Computed values

Formula; Symmetry; Method; Remark; Total magnetic moment per atom [μB/atom]
LiMgGa3As4; P63mc; HSE06+D3; -; 0.00
KSiBH6; R3m; DFT-r2SCAN; -; 0.00
Li2FeInO4; No. 6; DFT-r2SCAN; -; 0.00
Ba3GeN3H; R3m; DFT-HSE06; -; 0.00
CsAgO2; Cmcm; r2SCAN+rVV10; -; 0.00
Y2Co3Si5; No. 15; DFT-r2SCAN; the magnetic order is undecided; 0.00
Cs2HgCdCl6; Fm-3m; r2SCAN+rVV10; -; 0.00
TaWAs4; Cm; DFT (LDA); -; 0.00